Simulation summary

Compound, Symmetry, System, Method, Remark, Result
trigonal FeLiS₂, "P3̄m1, #164", +5.4% [0001]/[11̄00] shear strain, PBEsol, -, electronic density of states near the Fermi level (within about 0.2 eV) 0.846 states/eV per atom; avg. Fermi velocity v_F 1.361 10⁵ m/s; spin polarization around the Fermi energy -88.65 %; largest atomic spin magnetic moment 0.860 μ_B
HfS₂Se₂W, -, atomically thin sheet, PBE, -, electronic density of states near the Fermi level (within about 0.2 eV) 0.578 states/eV per atom
hexagonal BiS₄V, "P6̄m2, #187", [112̄0] axis strained uniaxially by +1.6%, PBE+D3(BJ), -, electronic density of states near the Fermi level (within about 0.2 eV) 0.715 states/eV per atom; spin polarization around the Fermi energy -18.37 %; largest atomic spin magnetic moment 0.854 μ_B; strain energy per atom 1.466 meV per atom; uniaxial tensile stress (negative in compression) 1.232 GPa
tetragonal barium manganese arsenide (BaMn₂As₂), "I4/mmm, #139", -1% (001) biaxial strain, PBEsol, doubtful, electronic density of states near the Fermi level (within about 0.2 eV) 0.245 states/eV per atom
trigonal MoReS₃Se, "P3m1, #156", -, rev-vdW-DF2, -, electronic density of states near the Fermi level (within about 0.2 eV) 0.416 states/eV per atom
orthorhombic C₃Ti₂V, "Immm, #71", -, PBEsol, -, electronic density of states near the Fermi level (within about 0.2 eV) 0.331 states/eV per atom
ReS₃SeW, -, atomically thin sheet, r2SCAN, -, electronic density of states near the Fermi level (within about 0.2 eV) 0.511 states/eV per atom
Ni3AgCu2In2, Pmm2, -, revPBE, -, electronic density of states near the Fermi level (within about 0.2 eV) 0.633 states/eV per atom